A V(B) center in BFMg2O3 in No. 62 was studied in r²SCAN with HSE06 band edges, where its number of unpaired electrons (q = +2) equals 1, its number of unpaired electrons (q = +1) equals 0.00, its number of unpaired electrons (q = -1) equals 0.00, its number of unpaired electrons (q = -2) equals 1 and its number of unpaired electrons (q = -3) equals 0.00.
Within r²SCAN with HSE06 band edges, a V(O) center in strontium aluminum oxide (Sr2Al2O5) in No. 46 (8c position, (x, y, z) = (0.01, 0.75, 0.25)) (remark: further charges may be stable) is found to have a luminescence band width at 300 K for capture of a hole by the defect with charge +1 of 0.74 eV.
The (110) face of CsCl-type FeSi (outermost layer FeSi, subsurface FeSi) was studied in r2SCAN, where its work function φ equals 5.0 eV.
The (0001) face of indium hafnium fluoride (In2HfF6) in No. 164 (outermost layer In, subsurface 3 F) was studied in r²SCAN+rVV10, where its γ_surf equals 0.1 J/m^2.
Within r²SCAN with HSE06 band edges, a V(Ta) center in tantalum platinum selenide (Ta2Pt3Se8) in No. 55 is found to have a zero-phonon line for hole capture in charge state -1 of 0.69 eV, a lattice relaxation energy for hole capture by the -1 charge state of 0.09 eV, a photoluminescence peak energy for radiative recombination of a valence-band hole with the defect in charge state -1 of 0.60 eV and a luminescence band width at 300 K for capture of a hole by the defect with charge -1 of 0.16 eV.
Within r²SCAN with HSE06 band edges, a V(Si) center in BaHfO9Si3 in No. 188 (under the most favorable growth conditions for the defect) is found to have an energy of defect formation with the Fermi level at the gap centre of 5.38 eV.
The (001) surface of Sm3Os in Pnma (ending in 2 Sm over Sm) was studied in r2SCAN, where its mean in-plane tensile surface stress equals 1.3 N/m.
Within r2SCAN, the (20-3) face of P2PtSi3 in No. 1 (outermost layer SiP, subsurface PtSi2P, from the bulk band edges) is found to have an electron affinity (EA) of 4.5 eV.
The (101) surface of CaNi2P2 in I4/mmm (ending in P over Ni) was studied in r2SCAN, where its mean in-plane tensile surface stress equals 0.3 N/m.
Within HSE06 on a learned potential's paths, Ni migration by the vacancy mechanism in Ni2SiO4 in Pnma (charge: 2, path: the easiest) is found to have a diffusion energy barrier of 1.01 eV.
B and Cu on each other's sites in CuB2S4O16 in P-1 (charge: 0) was studied in r2SCAN (remark: ends as another defect, in which an exchanged atom lies far from the site that it was given), where its ΔE for site exchange of a nearby atom pair equals 3.41 eV.
The (110) face of Y2Pd2In intermetallic in No. 127 (outermost layer a half-occupied layer of In, subsurface Y) was studied in r2SCAN, where its work function φ equals 3.8 eV.